formula; space group; system; functional; remark; result
amorphous In-Ga oxide (In:Ga = 1:5); -; nearest metal to an H on metal at an O vacancy holding one H (charge +1); HSE06 ΔSCF on r²SCAN geometries; "not checked against measurements; a learned potential made the glass; some sites aren't minima in HSE06; some sites include a lasting rearrangement of the glass"; scatter (1σ) of the core-level Ga 2p binding-energy shift (over 24 sites where that is Ga) 0.36 eV
AlH3(N(CH3)3) adsorbed on Al/Sc-terminated Al3Sc(111) precovered with 7.7 Br per nm²; -; simulation cell of 1.16 nm² in the surface plane; RPBE//rev-vdW-DF2; "a rough estimate, and no saddle; the path's top lies elsewhere"; energy to press the molecule through the layer, relative to the gas 1.58 eV
InGaZnO₄; No. 10; Al_Ga–Oᵢ, cation-ordered cell, M = 1 μB at charge +1, M = 0 μB at charge 0; DD-r²SCAN + one-dimensional multiphonon theory with HSE06 coupling; "other routes probably dominate; such values missed their lab check badly, and real capture can be far faster"; direct multiphonon capture cross-section at 300 K (electron capture at charge +1) 1.2e-23 cm²
reaction Cr(C₆H₆)(CO)₂(g) + e⁻ → Cr(CO)₂⁺(g) + C₆H₆(g) + 2e⁻; -; -; B2GP-PLYP-D3(BJ)//ωB97X-D3(BJ); "not checked against measurements; a ground state's spin is unsure; spin-contaminated"; thermochemical threshold energy at 0 K 7.46 eV
chlorine incorporated in place of oxygen in an amorphous Ga-Zn-O network (Ga-to-Zn ratio of 1 to 1); -; averaged over sites; HSE06 (relaxed in HSE06) + transition-state theory with r²SCAN prefactors; "a learned potential made the glass; not checked against measurements; a lower hop is often missed; one hop doesn't show how mobile it is"; "log10 of the lowest-barrier hop's rate per second (charge +1, Cl moves to another place, at 100 °C) -7.3; log10 of the lowest-barrier hop's rate per second (charge +1, Cl moves to another place, at 250 °C) -1.5; log10 of the lowest-barrier hop's rate per second (charge +1, Cl moves to another place, at 400 °C) 1.8"
As dangling bond (back-bonded to two Ga and one In) near the Al₂O₃/In₀.₅Ga₀.₅As(110) interface; -; 1.0 Å into the In0.5Ga0.5As from interface 1, the upper (110) face of In0.5Ga0.5As against Al2O3, total charge 0, reaction: As• + H2O → As-OH + H; r²SCAN+rVV10; "one path at one site in one model; the released atom ends up bonded, not free; an end point may not be fully relaxed; not checked against measurements"; energy of the final state relative to the neutral dangling bond alone and H2O in the gas 0.78 eV
MoOCl₄ + O₂ + H₂ thermal ALD of Mo on an Mo(111) substrate, reactants dosed in the order listed; -; doses: 10 Pa for 2 s then 100 Pa for 10 s then 100 Pa for 10 s, with 5 s purges; a mean-field microkinetic model on r²SCAN+rVV10//rev-vdW-DF2 (worse than guessing on published processes); "this model missed its lab check; a real surface may go on oxidising; saturation is unsure, as dense layers rebuild the surface; etching; that may be false, as this functional puts deposition too far uphill; the cycles swing, perhaps falsely, and their mean is taken"; net Mo growth per cycle (400 °C) -3.2 atoms/nm²
regular Si atom (as a self-trapping site) near the interface of HfO2/SiO2 on Si(001); -; 0.2 Å into the amorphous HfO2 from interface 2, the first interface of SiO2 with HfO2, at a site bonded to 4 O, Fermi level at the VBM of Si; r2SCAN meta-GGA; "one site in one model; not checked against measurements"; formation energy from the neutral site as built (charge 0) 0.00 eV
amorphous oxide of In and Ga in the atomic ratio 1:1; -; "H atom (neighbours In at 1.85 Å (which has 5 O), In at 2.12 Å (5 O); nearest O at 2.53 and 2.74 Å; H at 2.28 Å) at an O vacancy holding two H (charge 0; as two H on metals; the missing O was bonded to 3 Ga; nearest metals Ga at 1.6 Å, Ga at 2.1 Å, Ga at 2.4 Å, In at 3.3 Å and Ga at 3.4 Å)"; HSE06 on r²SCAN geometries; "such values missed their lab check, which had only other elements; a learned potential made the glass; includes a lasting rearrangement of the glass"; "quadrupole coupling C_Q of ²H 0.037 MHz; field-gradient asymmetry η 0.67"
monoclinic HfO₂; No. 14; Sn_Hf–Ti_Hf, charge -1, spin 1/2, about C1 symmetry, nucleus: O with 1 Hf at 2.01 Å, 1 Ti at 2.04 Å and 1 Sn at 2.08 Å, 2.04 Å from the atom with the most spin; HSE06 hybrid DFT; -; "principal ¹⁷O hyperfine value (smallest in size) 1.50 MHz; principal ¹⁷O hyperfine value (middle in size) 6.25 MHz; principal ¹⁷O hyperfine value (largest in size) 6.36 MHz; core-polarization part of the isotropic ¹⁷O hyperfine coupling -0.35 MHz"
ordered Mg₀.₂₅Zn₀.₇₅Se; No. 215; Be_Zn center, alloy with ordered site occupancies; HSE06 hybrid DFT; -; only stable charge 0.00 e
α-Al2O3; R-3c; Zn on Al's site next to interstitial Cu, charge +1, spin 1/2, about C1 symmetry, nucleus: O with 3 Al at 1.85 to 2.03 Å, 1 Cu at 1.96 Å and 1 Zn at 2.13 Å, 1.96 Å from the atom with the most spin; HSE06 hybrid DFT; -; "principal ¹⁷O hyperfine value (smallest in size) -18.4 MHz; principal ¹⁷O hyperfine value (middle in size) -18.5 MHz; principal ¹⁷O hyperfine value (largest in size) -60.7 MHz; core-polarization part of the isotropic ¹⁷O hyperfine coupling 10.7 MHz"
Ga,P-codoped polar orthorhombic Hf₀.₅Zr₀.₅O₂ (Pca2₁) with 3.12% Ga and 3.12% P on the cation sites; -; no applied stress, one quasirandom Hf₁₅Zr₁₅GaPO₆₄ supercell, single-domain homogeneous reversal by way of the T phase (P4_2/nmc); GGA-PBEsol; "not checked against measurements; the tetragonal structure is distorted"; "switching barrier 34.7 meV per formula unit; energy of the reversed state relative to the start, with the dopants left in place -5.3 meV per formula unit; spontaneous polarization (half the charge switched along c) 45.4 μC/cm²"
monoclinic (P21/c) Hf0.5Zr0.5O2 with Sc on 6.25% of the cation sites and H on 3.12% of the anion sites; -; stress-free, one quasi-random Hf15Zr15Sc2O62H2 cell; GGA-PBEsol; -; "mean static permittivity (at fixed strain) 18.8; lowest principal static permittivity (at fixed strain) 15.8; middle principal static permittivity (at fixed strain) 19.6; highest principal static permittivity (at fixed strain) 21.1"
V_O carrying 2 extra F atoms near the Al₂O₃/Ge(001) heterointerface; -; 0.4 Å deep in a-Al₂O₃ from interface 1 (top (001) surface of Ge); r2SCAN meta-GGA; "one site in one model; shallow levels aren't counted"; stable charge across the gap of Ge 0.00 e
the reaction Co(CH2CHCH2)(CO)3* → Co(CH2CHCH2)(CO)2* + CO* on Si-terminated CoSi2(111) precovered with 5.4 CH3 per nm²; -; 1.49 nm² cell; RPBE//rev-vdW-DF2; "the surface itself rearranges; only an estimate, as no saddle converged; it binds differently on the clean surface"; energy of the transition state less that on the clean surface, both relative to the gas 0.45 eV